DFT results

With rev-vdW-DF2, we obtain for the reaction CH3CH2C(O)CHCCCH* → CH2CH2C(O)CHCCCH* + H* on Ir(100) (remark: this method missed its lab check) an E<sub>TS</sub> − E<sub>IS</sub>, with the adsorbed reactant as initial state of 0.42 eV.
Calculations on the reaction Si2Cl6* → SiCl2SiCl3* + Cl* on Ni/Si-terminated NiSi(111) precovered with 0.6 iPr-dad per nm² (1.54 nm² cell, iPr-dad: 1,4-diisopropyl-1,4-diazabutadiene) with RPBE//rev-vdW-DF2 (remark: the reactant is unbound in this method, so this means little) yield an E<sub>TS</sub> − E<sub>IS</sub>, with the adsorbed reactant as initial state of 1.04 eV.
With optB88-vdW//rev-vdW-DF2, we obtain for H elimination from AlH(N(CH<sub>3</sub>)<sub>2</sub>)* on Al-terminated NiAl(100), yielding Al(N(CH<sub>3</sub>)<sub>2</sub>)* + H* (remark: the same calculation in rev-vdW-DF2 missed its lab check) an E<sub>TS</sub> − E<sub>IS</sub>, with the adsorbed reactant as initial state of 0.33 eV.
Calculations on the reaction CHCHCCHCHCHCCH* → CHCHCCHCHCHCC* + H* on Rh(100) with optB88-vdW//rev-vdW-DF2 (remark: the same calculation in rev-vdW-DF2 missed its lab check) yield an E<sub>TS</sub> − E<sub>IS</sub>, with the adsorbed reactant as initial state of 0.91 eV.
With RPBE//rev-vdW-DF2, we obtain for the reaction cyclo[CH(SiI2)CHCHCHCH]* → cyclo[CH(SiI)CHCHCHCH]* + I* on Sc/Si-terminated ScSi(010) (axes c < a < b) (remark: only an estimate, as no saddle converged) an E<sub>TS</sub> − E<sub>IS</sub>, with the adsorbed reactant as initial state of 0.19 eV.
With rev-vdW-DF2, we obtain for the reaction RuO(dmbd)* → Ru(dmbd)* + O* on Ru(10-11) (dmbd: 2,3-dimethylbutadiene) (remark: this method missed its lab check) an E<sub>TS</sub> − E<sub>IS</sub>, with the adsorbed reactant as initial state of 0.04 eV.
Calculations on decomposition of CHCCHCHCC* to CCHCHCC* + CH* on D0₂₃-structured (I4/mmm) ZrAl<sub>3</sub>(110) with Al termination with RPBE//rev-vdW-DF2 yield an E<sub>TS</sub> − E<sub>IS</sub>, with the adsorbed reactant as initial state of 1.09 eV.
Calculations on the reaction Al(acac)I* → Al(acac)* + I* on Al/Cu-terminated η2-CuAl(001) (axes b < c < a) (acac: acetylacetonate) with rev-vdW-DF2 (remark: this method missed its lab check) yield an E<sub>TS</sub> − E<sub>IS</sub>, with the adsorbed reactant as initial state of 0.41 eV.
Calculations on decomposition of surface-bound BH<sub>2</sub>OC(CH<sub>3</sub>)(CHC(CH<sub>3</sub>)(O)) to adsorbed acetylacetonate and adsorbed BH<sub>2</sub> on molybdenum (321) (acac: acetylacetonate) with rev-vdW-DF2 (remark: this method missed its lab check; a lower, chelated state may have been missed) yield an E<sub>TS</sub> − E<sub>IS</sub>, with the adsorbed reactant as initial state of 0.45 eV.
With rev-vdW-DF2, we obtain for Ru(CH<sub>3</sub>NC(CH<sub>3</sub>)NCH<sub>2</sub>)* → Ru* + CH<sub>3</sub>NC(CH<sub>3</sub>)NCH<sub>2</sub>* on RuAl(110) (mixed Al/Ru termination) (remark: this method missed its lab check; the saddle has no imaginary mode on a rigid slab) an E<sub>TS</sub> − E<sub>IS</sub>, with the adsorbed reactant as initial state of 0.80 eV.
Calculations on the surface reaction Ta(CH<sub>3</sub>)<sub>3</sub>Cl<sub>2</sub>(a) → Ta(CH<sub>2</sub>)(CH<sub>3</sub>)<sub>2</sub>Cl<sub>2</sub>(a) + H(a) on the Al termination of Al<sub>3</sub>Ta(110) in the presence of 17.2 preadsorbed Al atoms per nm² (1.4 nm² cell) with rev-vdW-DF2 (remark: this method missed its lab check on clean surfaces' barriers; the barrier may be too high, as the path starts above the reactants' lowest state; a lower path, on which other bonds change too, may exist) yield an E<sub>TS</sub> − E<sub>IS</sub>, with the adsorbed reactant as initial state of 1.37 eV and a transition-state energy referenced to the vapour-phase reactant of 0.88 eV.
Calculations on the loss of one H atom from adsorbed CH<sub>3</sub>CH(CH<sub>2</sub>)OH to the W(110) surface, leaving CH<sub>3</sub>C(CH<sub>2</sub>)OH* and H* with optB88-vdW//rev-vdW-DF2 (remark: the same calculation in rev-vdW-DF2 missed its lab check) yield an E<sub>TS</sub> − E<sub>IS</sub>, with the adsorbed reactant as initial state of 0.40 eV.
With RPBE//rev-vdW-DF2, we obtain for *CH<sub>3</sub>N(CH<sub>3</sub>)CH<sub>2</sub>CH<sub>2</sub>N → *CH<sub>3</sub>N(CH<sub>2</sub>)CH<sub>2</sub>CH<sub>2</sub>N + *H on Ni<sub>2</sub>Al<sub>3</sub>(10-11) (Al-terminated) an E<sub>TS</sub> − E<sub>IS</sub>, with the adsorbed reactant as initial state of 1.51 eV.
Calculations on the surface reaction Co(CH<sub>3</sub>N(CH<sub>2</sub>)CH<sub>2</sub>CH<sub>2</sub>N(CH<sub>3</sub>)CH<sub>3</sub>)_ads → Co_ads + CH<sub>3</sub>N(CH<sub>2</sub>)CH<sub>2</sub>CH<sub>2</sub>N(CH<sub>3</sub>)CH<sub>3</sub>_ads on Co/Si-terminated CoSi<sub>2</sub>(110) with RPBE//rev-vdW-DF2 (remark: an earlier saddle may be higher) yield an E<sub>TS</sub> − E<sub>IS</sub>, with the adsorbed reactant as initial state of 0.35 eV.
Calculations on the reaction Al(CH3CH(CH2)CH3)3Cl* → Al(CH3CH(CH2)CH3)2Cl* + CH3CH(CH2)CH3* on Al/Cu-terminated θ-CuAl2(101) with r2SCAN+rVV10//rev-vdW-DF2 (remark: the same calculation in rev-vdW-DF2 missed its lab check) yield an E<sub>TS</sub> − E<sub>IS</sub>, with the adsorbed reactant as initial state of 0.17 eV.
With RPBE//rev-vdW-DF2, we obtain for the reaction HfCp(NH)* → Hf(NH)* + (Cp)* on Hf/N-terminated HfN(100) an E<sub>TS</sub> − E<sub>IS</sub>, with the adsorbed reactant as initial state of 1.85 eV.